LDA predicts that Cu2ZnSnO4 (P-3m1) (at 8 GPa) has a change in cell volume of -6.022 %.
GGA-PBE predicts that tetragonal strontium magnesium tungstate (I4/m) (pressure: 20 GPa) has a change in cell volume of -11.04 %.
GGA-PBE predicts that rhombohedral ordered ZrGe0.5Si0.5O4 (R3m) (pressure: 3 GPa) has a change in cell volume of -2.891 %.
LDA predicts that rutile germania (P42/mnm) (pressure: 16 GPa) has a change in cell volume of -5.450 %.
GGA-PBEsol gives tetragonal Ni2PtFe9 (P4/mmm) (pressure: 10 GPa) a change in cell volume of -9.376 %.
PBE+D3(BJ) predicts that tellurium-I (pressure: 3 GPa) has a change in cell volume of -6.380 %.
GGA-PBE predicts that rhombohedral MgBaSe2 (R-3m) (pressure: 4 GPa) has a change in cell volume of -7.279 %.
GGA-PBEsol gives rhombohedral AlBN2 (R3m) (pressure: 10 GPa) a change in cell volume of -3.642 %.
GGA-PBE predicts that tetragonal CoRuSi4 (P4/mmm) (pressure: 8 GPa) has a change in cell volume of -4.145 %.
GGA-PBE predicts that trigonal ordered Na0.5Li0.5Te0.25Se0.75 (P3m1) (pressure: 0.5 GPa) has a change in cell volume of -1.957 %.
GGA-PBE predicts that orthorhombic Zn3Ge3P4F4 (Imm2) (pressure: 1.5 GPa) has a change in cell volume of -4.870 %.
GGA-PBE predicts that Ga3Al2Sb5 (R3m) (at 1.5 GPa) has a change in cell volume of -2.965 %.
r²SCAN predicts that SnSiO4 (R-3m) (at 4 GPa) has a change in cell volume of -3.183 %.
GGA-PBEsol gives WMo (R-3m) (at 9 GPa) a change in cell volume of -3.065 %.
rev-vdW-DF2 gives tetragonal NiPb2N2 (I4/mmm) (pressure: 12 GPa) a change in cell volume of -15.88 %.
GGA-PBEsol predicts that rhombohedral HfLi8O6 (R-3) (pressure: 6 GPa) has a change in cell volume of -5.124 %.